Calculated properties

Task: estimate the the study of doping limits (r2SCAN+rVV10, against HSE06's band edges) result for monoclinic HgTe3Zn2 in #9.
Answer: n-type doping limit below the CBM 0.313 eV and p-type dopability limit above the valence band edge -0.45 eV

Task: estimate the the study of doping limits (r2SCAN+rVV10, against HSE06's band edges) result for tetragonal zinc cyanamide in #122.
Answer: n-type doping limit below the CBM 0.87 eV and p-type dopability limit above the valence band edge 1.31 eV

Q: What does the study of doping limits (r2SCAN, against HSE06's band edges) give for triclinic O9Pr3Re2 in #2?
A: The n-type doping limit below the CBM is -0.48 eV and the p-type dopability limit above the valence band edge is 0.07 eV.

Q: What does the study of doping limits (r2SCAN+rVV10, against HSE06's band edges) give for Ge5Te4Se in Imm2?
A: The n-type doping limit below the CBM is 0.69 eV.

Q: What does the study of doping limits (r2SCAN, against HSE06's band edges) give for pyrochlore neodymium stannate?
A: The n-type doping limit below the CBM is 0.03 eV and the p-type dopability limit above the valence band edge is 1.01 eV.

Task: estimate the the study of doping limits (r2SCAN+rVV10, against HSE06's band edges) result for rhombohedral InTe2Y in #166.
Answer: n-type doping limit below the CBM 0.73 eV, p-type dopability limit above the valence band edge -0.92 eV and larger of the n-type and p-type doping limits 0.73 eV

Q: What does the study of doping limits (r2SCAN+rVV10, against HSE06's band edges) give for monoclinic Ag2CdS2Se2Si in #5?
A: The n-type doping limit below the CBM is 0.72 eV and the p-type dopability limit above the valence band edge is 0.29 eV.

Q: What does the study of doping limits (r2SCAN+rVV10, against HSE06's band edges) give for Ba5SrO6 in C2/m?
A: The n-type doping limit below the CBM is -0.71 eV and the p-type dopability limit above the valence band edge is 0.18 eV.

Task: estimate the the study of doping limits (r2SCAN, against HSE06's band edges) result for tetragonal Ag2BGaS4 in #82.
Answer: n-type doping limit below the CBM 1.44 eV, p-type dopability limit above the valence band edge -0.11 eV and larger of the n-type and p-type doping limits 1.44 eV

Task: estimate the the study of doping limits (r2SCAN+rVV10, against HSE06's band edges) result for orthorhombic InTe3Y in #36.
Answer: n-type doping limit below the CBM -0.05 eV and p-type dopability limit above the valence band edge 0.04 eV

Task: estimate the the study of doping limits (r2SCAN, against HSE06's band edges) result for chalcopyrite cadmium germanium phosphide.
Answer: n-type doping limit below the CBM 0.01 eV, p-type dopability limit above the valence band edge -0.07 eV and lower of the n-type and p-type doping limits -0.07 eV

Q: What does the study of doping limits (r2SCAN, against HSE06's band edges) give for orthorhombic Mg2S2TeZn in #36?
A: The n-type doping limit below the CBM is 0.31 eV.

Task: estimate the the study of doping limits (r2SCAN, against HSE06's band edges) result for trigonal Ba2CF2N2 in #164.
Answer: n-type doping limit below the CBM 0.15 eV

Task: estimate the the study of doping limits (r2SCAN, against HSE06's band edges) result for Na2SnO3 in C2/m.
Answer: n-type doping limit below the CBM -0.50 eV

Q: What does the study of doping limits (r2SCAN+rVV10, against HSE06's band edges) give for rhombohedral MgN2Ti in #166?
A: The n-type doping limit below the CBM is -0.27 eV, the p-type dopability limit above the valence band edge is 0.74 eV and the larger of the n-type and p-type doping limits is 0.74 eV.

Q: What does the study of doping limits (r2SCAN+rVV10, against HSE06's band edges) give for Ag2ZnSnSe2S2 in C2?
A: The n-type doping limit below the CBM is 0.259 eV and the p-type dopability limit above the valence band edge is -0.01 eV.